{"formula": "ZrHfTi₂O₈", "sg": "Pm, no. 6", "xc": "PBE", "volume [Å³/atom]": 19.0}
{"formula": "Cd₄TeS₃", "sg": "P-43m, no. 215", "xc": "CHGNet 0.3.0+D3(BJ) (machine-learned potential)", "volume [Å³/atom]": 27.5}